First-principles data

Task: estimate the DFT (PBEsol) result for Zr2Pt2GaSb in I-42d (at 2 GPa).
Answer: volume 20.1 Å³/atom

Q: What does HSEsol give for Al1 Hg3 La1 in I4mm, tetragonal?
A: The volume is 23.4 Å³/atom.